| Compound | Case | Theory | Remark | Result |
|---|---|---|---|---|
| a 4-layer stack of MoS2 in AbA BcB AbA BcB stacking | sites lettered from the bottom, anions in capitals, in an applied vertical field D/ε0, positive upward, atoms held fixed, steps are vacuum above minus below, without the applied field's own drop | rev-vdW-DF2 | not checked against measurements | electrostatic potential step at -2 V/nm -4252.2 mV; electrostatic potential step at -1 V/nm -2157.3 mV; electrostatic potential step at -0.4 V/nm -900.8 mV; electrostatic potential step at 0 V/nm -62.9 mV; electrostatic potential step at 0.4 V/nm 774.8 mV; electrostatic potential step at 1 V/nm 2031.4 mV |
| two-quintuple-layer α-In2Se3 slab with stacking sequence AcBbA-BcCaB and both tetrahedral sides adjoining the van der Waals gap | site letters run upward, anions uppercase, external field D/ε0 measured along the upward normal, nuclei fixed, step = V_above − V_below in vacuum once the external field's own potential is taken out | DFT-LDA | not checked against measurements | electrostatic potential step at -2 V/nm -3426.6 mV; electrostatic potential step at -1 V/nm -1719.7 mV; electrostatic potential step at -0.4 V/nm -696.1 mV; electrostatic potential step at 0 V/nm -13.6 mV; electrostatic potential step at 0.4 V/nm 668.8 mV; electrostatic potential step at 1 V/nm 1692.8 mV |
| AbC AcB-stacked antiparallel bilayer HfS2 | site letters run upward, anions uppercase, external field D/ε0 measured along the upward normal, nuclei fixed, step = V_above − V_below in vacuum once the external field's own potential is taken out | rev-vdW-DF2 | not checked against measurements | electrostatic potential step at -2 V/nm -1857.7 mV; electrostatic potential step at -1 V/nm -905.2 mV; electrostatic potential step at -0.4 V/nm -333.8 mV; electrostatic potential step at 0 V/nm 47.2 mV; electrostatic potential step at 0.4 V/nm 428.3 mV; electrostatic potential step at 1 V/nm 999.8 mV |
| WS2 (3 ML, layer sequence AbA BcB AbA) | site letters run upward, anions uppercase, external field D/ε0 measured along the upward normal, nuclei fixed, step = V_above − V_below in vacuum once the external field's own potential is taken out | HSE06 on r²SCAN+rVV10 geometries | not checked against measurements | electrostatic potential step at -2 V/nm -3024.5 mV; electrostatic potential step at 0 V/nm 0.0 mV; electrostatic potential step at 2 V/nm 3024.5 mV |
| 2L WSSe (SeWS–SWSe, AbA BcB stacking) | site letters run upward, anions uppercase, external field D/ε0 measured along the upward normal, nuclei fixed, step = V_above − V_below in vacuum once the external field's own potential is taken out | HSE06 on r²SCAN+rVV10 geometries | not checked against measurements | electrostatic potential step at -2 V/nm -2166.7 mV; electrostatic potential step at 0 V/nm -57.0 mV; electrostatic potential step at 2 V/nm 2052.4 mV |
| AbC AcB-stacked antiparallel bilayer PtSe2 | site letters run upward, anions uppercase, external field D/ε0 measured along the upward normal, nuclei fixed, step = V_above − V_below in vacuum once the external field's own potential is taken out | DFT-LDA | not checked against measurements | electrostatic potential step at -2 V/nm -1868.3 mV; electrostatic potential step at -1 V/nm -879.2 mV; electrostatic potential step at -0.4 V/nm -285.8 mV; electrostatic potential step at 0 V/nm 109.7 mV; electrostatic potential step at 0.4 V/nm 505.2 mV; electrostatic potential step at 1 V/nm 1098.5 mV |
| 4-layer stack of H-MoTe2 in AbA BcB AbA BcB stacking | site letters run upward, anions uppercase, external field D/ε0 measured along the upward normal, nuclei fixed, step = V_above − V_below in vacuum once the external field's own potential is taken out | r²SCAN+rVV10 | not checked against measurements | electrostatic potential step at -2 V/nm -5092.9 mV; electrostatic potential step at -1 V/nm -2571.4 mV; electrostatic potential step at -0.4 V/nm -1059.6 mV; electrostatic potential step at 0 V/nm -51.6 mV; electrostatic potential step at 0.4 V/nm 956.4 mV; electrostatic potential step at 1 V/nm 2469.6 mV |
| WSe2 (3 ML, layer sequence AbA BcB AbA) | site letters run upward, anions uppercase, external field D/ε0 measured along the upward normal, nuclei fixed, step = V_above − V_below in vacuum once the external field's own potential is taken out | rev-vdW-DF2 | not checked against measurements | electrostatic potential step at -2 V/nm -3402.2 mV; electrostatic potential step at -1 V/nm -1700.8 mV; electrostatic potential step at -0.4 V/nm -680.4 mV; electrostatic potential step at 0 V/nm 0.0 mV; electrostatic potential step at 0.4 V/nm 680.4 mV; electrostatic potential step at 1 V/nm 1700.8 mV |
| AbC AcB-stacked antiparallel bilayer ZrSe2 | site letters run upward, anions uppercase, external field D/ε0 measured along the upward normal, nuclei fixed, step = V_above − V_below in vacuum once the external field's own potential is taken out | DFT-LDA | not checked against measurements; rough where the gap nearly closes | electrostatic potential step at -2 V/nm -2046.0 mV; electrostatic potential step at -1 V/nm -943.4 mV; electrostatic potential step at -0.4 V/nm -303.1 mV; electrostatic potential step at 0 V/nm 120.9 mV; electrostatic potential step at 0.4 V/nm 545.0 mV; electrostatic potential step at 1 V/nm 1181.1 mV |
| monolayer WS2 on monolayer MoS2 in the antiparallel AbA CbC configuration | sites lettered from the bottom, anions in capitals, strained to a common lattice, in an applied vertical field D/ε0, positive upward, atoms held fixed, steps are vacuum above minus below, without the applied field's own drop | DFT-LDA | not checked against measurements | electrostatic potential step at -2 V/nm -2033.8 mV; electrostatic potential step at -1 V/nm -997.9 mV; electrostatic potential step at -0.4 V/nm -376.4 mV; electrostatic potential step at 0 V/nm 37.9 mV; electrostatic potential step at 0.4 V/nm 452.1 mV; electrostatic potential step at 1 V/nm 1073.8 mV |
| a parallel bilayer of MoSe2 in AbA BcB stacking | sites lettered from the bottom, anions in capitals, in an applied vertical field D/ε0, positive upward, atoms held fixed, steps are vacuum above minus below, without the applied field's own drop | r²SCAN+rVV10 | not checked against measurements | electrostatic potential step at -2 V/nm -2273.9 mV; electrostatic potential step at -1 V/nm -1161.0 mV; electrostatic potential step at -0.4 V/nm -493.5 mV; electrostatic potential step at 0 V/nm -48.4 mV; electrostatic potential step at 0.4 V/nm 396.7 mV; electrostatic potential step at 1 V/nm 1064.1 mV |
| 4-layer stack of InSe in AbbA BccB AbbA BccB stacking | site letters run upward, anions uppercase, external field D/ε0 measured along the upward normal, nuclei fixed, step = V_above − V_below in vacuum once the external field's own potential is taken out | rev-vdW-DF2 | not checked against measurements | electrostatic potential step at -2 V/nm -6021.0 mV; electrostatic potential step at -1 V/nm -3009.8 mV; electrostatic potential step at -0.4 V/nm -1208.8 mV; electrostatic potential step at 0 V/nm -7.7 mV; electrostatic potential step at 0.4 V/nm 1193.4 mV; electrostatic potential step at 1 V/nm 2995.8 mV |